Relaxed structures from a DFT study of the gas-phase reaction Hf(CH3O)(MeCp)2(CH3) + HOSiH2OSiH2OH → Hf(OSiH2OSiH2OH)(MeCp)2(CH3) + CH3OH; second reactant: a molecular model of a pair of neighbouring silanols, surface modeled: silica

They can include metastable forms and fragments. Learned potentials proposed many of the starting structures.

The products' complex (14 C, 26 H, 1 Hf, 4 O and 2 Si atoms, singlet), relaxed in ωB97X-D3(BJ):
47
pbc="F F F"
Hf 0.773 0.434 0.892
C 1.886 -0.499 2.625
H 2.372 0.235 3.292
H 2.68 -1.177 2.267
H 1.204 -1.098 3.254
C 1.593 -0.564 -2.441
H 2.22 -0.385 -3.329
H 0.548 -0.4 -2.737
H 1.724 -1.618 -2.155
C 1.998 0.365 -1.333
C 1.501 1.68 -1.128
H 0.727 2.15 -1.735
C 2.203 2.255 -0.029
H 2.066 3.264 0.36
C 3.096 1.284 0.473
H 3.761 1.398 1.328
C 2.96 0.114 -0.326
H 3.502 -0.821 -0.187
C -1.97 -0.904 2.633
H -2.292 -1.507 1.772
H -2.844 -0.748 3.286
H -1.228 -1.489 3.197
C -1.399 0.41 2.182
C -0.502 1.238 2.905
H -0.103 1.024 3.895
C -0.205 2.38 2.117
H 0.454 3.199 2.403
C -0.923 2.266 0.899
H -0.913 2.97 0.069
C -1.654 1.053 0.942
H -2.288 0.667 0.145
C -2.77 1.94 -2.619
H -3.434 1.822 -1.741
H -3.338 1.659 -3.525
H -2.501 3.004 -2.702
O -1.57 1.2 -2.488
O -1.889 -1.521 -1.694
H -1.796 0.257 -2.414
Si -1.376 -3.013 -2.197
H -2.54 -3.926 -2.273
H -0.733 -2.9 -3.529
O -0.295 -3.587 -1.111
Si 0.5 -2.895 0.153
H 1.959 -3.055 -0.072
H 0.101 -3.598 1.396
O 0.074 -1.332 0.215
H -1.34 -1.23 -0.936

The reactants' complex (14 C, 26 H, 1 Hf, 4 O and 2 Si atoms, singlet), relaxed in ωB97X-D3(BJ):
47
pbc="F F F"
Hf 0.296 0.844 0.461
C 0.904 -1.141 1.335
H 1.59 -1.045 2.195
H 1.407 -1.789 0.601
H 0.017 -1.686 1.702
C 3.655 -0.494 -0.037
H 3.296 -1.352 -0.622
H 3.717 -0.793 1.018
H 4.672 -0.248 -0.383
C 2.76 0.696 -0.224
C 2.013 0.998 -1.387
H 1.912 0.339 -2.249
C 1.424 2.282 -1.23
H 0.789 2.793 -1.956
C 1.812 2.783 0.034
H 1.534 3.749 0.453
C 2.606 1.795 0.67
H 3.061 1.873 1.658
C -3.149 1.77 0.19
H -2.939 2.453 -0.646
H -4.047 2.145 0.707
H -3.387 0.776 -0.213
C -1.996 1.708 1.151
C -1.681 0.632 2.015
H -2.204 -0.324 2.042
C -0.569 1.007 2.818
H -0.096 0.388 3.579
C -0.175 2.305 2.437
H 0.651 2.877 2.861
C -1.04 2.731 1.387
H -1.016 3.698 0.882
C -1.193 0.377 -2.358
H -1.836 -0.424 -2.761
H -0.322 0.485 -3.028
H -1.766 1.319 -2.373
O -0.787 0.052 -1.045
O -2.675 -1.772 -0.237
H -1.976 -1.117 -0.448
Si -2.252 -3.343 -0.09
H -3.492 -4.137 -0.231
H -1.611 -3.604 1.226
O -1.202 -3.803 -1.26
Si 0.379 -3.66 -1.654
H 1.192 -4.098 -0.49
H 0.658 -4.511 -2.832
O 0.751 -2.122 -2.083
H 0.311 -1.41 -1.585
